Computed values

Formula, Symmetry, Functional, Remark, Lowest plasmon energy for the most conductive or the average polarisation [eV]
orthorhombic Sc7Ni2Te2, #44, "r²SCAN, for the best-conducting or the mean polarisation", above a zero of ε1 at 0.91 eV that is too damped to count, 14.82
rhombohedral CoTi3Se6, #148, "r²SCAN, for the best-conducting or the mean polarisation", above a zero of ε1 at 0.54 eV that is too damped to count, 20.01